Ta3C2S in P6_3/mmc, No. 194 | MACE-MPA-0 (machine-learned potential) | G_H: 103.4 GPa | Hill-averaged Young's modulus: 275.1 GPa | C11: 446.6 GPa | C12: 151.8 GPa | C13: 231.6 GPa | C33: 318.6 GPa
ordered Sc0.75In0.25N in Pm-3m, No. 221, under uniaxial strain of -3% in the [111] direction | DFT-PBEsol | calculated VBM–CBM gap: 0.3 eV
Ta6CN2 in P-31m, No. 162 | MS-PBEl | average volume per atom: 13 A^3/atom
WFe2ScN in P4/mmm, No. 123 | PET-OMat-S (machine-learned potential) | bulk modulus: 121 GPa
Sr4AsSe2I in P2/m, No. 10 | B3LYP | calculated VBM–CBM gap: 1.9 eV
HfTiNbN3 in I4mm, at 1.5 GPa | SevenNet-0 (machine-learned potential) | average volume per atom: 11 A^3/atom
SrPtBi2 in Cmmm, No. 65 | DFT-r2SCAN (remark: without LO-TO splitting) | highest Γ-point phonon frequency: 150 cm^-1
Na2CuPS4 in I-42m, No. 121 | DFT-PBEsol | calculated E_g^dir: 1.310 eV
Mg3ZnSe4 in P-43m | DFT-HSE06 | calculated VBM–CBM gap: 3.2 eV
Ca2MgCo2 in Immm, No. 71 | DFT-PBEsol | density of states within about 0.2 eV of the Fermi energy: 0.750 states/eV per atom | spin polarisation of the electronic states near the Fermi level: -32.32 % | G_H: 22.20 GPa | Hill-averaged Young's modulus: 58.81 GPa | maximum site-projected spin moment: 0.939 μ_B | polycrystalline Poisson's ratio ν (Hill average): 0.324
CeMg2Si2-type BaPd2As2 | rSCAN | average volume per atom: 22 A^3/atom
NiAgIn4 in P4/mmm, No. 123 | SevenNet-l3i5 (machine-learned potential) (remark: without LO-TO splitting) | highest Γ-point phonon frequency: 147 cm^-1